compound  symmetry  theory  ε∞ (r2SCAN)
tetragonal BaAg2SiS4  I-42m  r²SCAN  5.74
BaMg2N2  P-3m1  r²SCAN  6.25
orthorhombic In3Al7Sb10  C222  r²SCAN  11.18
monoclinic SrLa4Al6O16  Pm  r²SCAN  3.81
orthorhombic silver metagermanate (Ag2GeO3)  P212121  r²SCAN  5.36
monoclinic Ag4HgGe2S7  Cc  r²SCAN  7.19
rhombohedral RbLuO2  R-3m  r²SCAN  3.54
Lu8O11  Cc  r²SCAN  4.86
orthorhombic calcium tetraborate (CaB4O7)  Pmn21  r²SCAN  3.02
monoclinic Si39C41  Pm  r²SCAN  6.66
trigonal SrLu2Ga2OS6  P312  r²SCAN  4.94
cubic Ti2OsIr2Ge2  F-43m  r²SCAN  23.28
monoclinic Li4Sc3Zr7Ir8Cu3Sn6Sb4  Cm  r²SCAN  17.99
orthorhombic Si12C11  C222  r²SCAN  7.07
orthorhombic AgInSnSe2S2  Imma  r²SCAN  8.45
tetragonal HfZrSi2O8  I-4m2  r²SCAN  3.79
tetragonal KBeVO4  I-4  r²SCAN  2.97
cubic Cs2CaMgCl6  Fm-3m  r²SCAN  2.78
B2TeF6  C2  r²SCAN  4.39
Cu2InAlTe4  I-4  r²SCAN  9.89
monoclinic Y2BeAlBO7  P21  r²SCAN  3.38
tetragonal YBi3(AsO4)4  P-4  r²SCAN  4.64
rhombohedral Ac2AsP  R-3m  r²SCAN  13.87
spinel lithium molybdate  -  r²SCAN  3.31
cubic In7AlAs8  F-43m  r²SCAN  11.98
rhombohedral Mg3WO6  R-3  r²SCAN  3.82
tetragonal Sr2Ag2SeSF2  P4mm  r²SCAN  4.92
KNaBa7Al12O24Te  R3m  r²SCAN  3.67
orthorhombic ZnGaGeAs3  C2221  r²SCAN  12.86
orthorhombic lithium disilicate (Li2Si2O5)  Pbcn  r²SCAN  2.45
CuSi2P3  Cc  r²SCAN  12.67
tetragonal CaSnTe2  P4/mmm  r²SCAN  22.27